DFT results

As measured, unstrained ZnTe (zincblende, F-43m) has an electronic permittivity of 7.3 and a refractive index of 2.8 (at 1030 nm). At the DFT (PBEsol) level, zinc-blende ZnTe ([001]–[110] shear strain: +2.25%) (remark: doubtful) shows a mean electronic relative permittivity of 9.082 and a long-wavelength refractive index (mean over directions) of 3.014. At the hybrid DFT (HSE06) level, Cs₂K₂AuCl₃ (space group P4/mmm) shows a calculated band gap of 3.85 eV. According to hybrid DFT (HSE06), Ag₄Zn (space group Immm) has a calculated band gap of 0.00 eV. According to GFN1-xTB (tight binding), WMoS₄ (space group Amm2) (remark: doubtful: it relaxed to a cell whose proportions differ from the given one's by over 8%) has a lowest optical phonon at the zone centre (negative if imaginary) of 120.9 cm⁻¹. At the hybrid DFT (HSE06) level, BaCuAgSnS₃Se (space group P1) shows a highest zone-centre vibration of the computed cell of 361.7 cm⁻¹. In the lab, Ga0.2In0.8Sb (alloy, F-43m) shows a band gap of 0.23 eV (polycrystal, 300 K, electrical and optical). At the DFT (r2SCAN) level, In₄GaSb₅ (space group Imm2) (remark: doubtful: the gap is so narrow that the bands may be crossed or inverted) shows a calculated smallest direct gap of 0.038 eV. According to hybrid DFT (HSE06), Sr4HfPbO8 (space group P2/m) has a calculated band gap of 3.45 eV. According to hybrid DFT (HSE06), YTaC₂ (space group R3̄m) has a formation energy of -0.63 eV per atom.